First-principles data

At the LDA+U level, a neutral Co vacancy (VCo) in Ta2Co2AlSb (space group I-42d) (supercell of 24 atoms) shows a computed widest gap near the Fermi level of 0.307 eV and a computed gap between filled and empty levels of 0.000 eV.